First-principles data

H solute atom at the [1-10]-axis Σ11 symmetric tilt CSL boundary on the (113) plane of fcc Cu, solute coverage of one atom per 0.85 nm²
functional: r2SCAN
remark: not checked against measurements
FS segregation energy with the solute in its most stable site on either fracture surface, interstitial site in bulk Cu as zero (negative = bound): -0.78 eV